LAK on r2SCAN geometries run on amorphous InGaZnO4 of low density (4.75 g/cm³), O atom (bonded to 1 In, 1 Ga and 1 Zn; 3.77 Å from the defect) at interstitial H (charge -1; as a hydroxyl; nearest metals Ga at 2.3 Å, Zn at 2.5 Å, Ga at 2.7 Å, Ga at 2.8 Å and Zn at 3.0 Å) (remark: such values missed their lab check; a learned potential made the glass; it may ionize in a larger cell; metals trap two of the electrons, and in HSE06 such forms are almost never as stable as charge +1; includes a lasting rearrangement of the glass) finished: quadrupole coupling C_Q of ¹⁷O = 5.70 MHz